DFT results

HSE06 predicts that LiSH in P4/nmm has an in-plane ⟨m_h*⟩ (HSE06) of 1.60 m_0.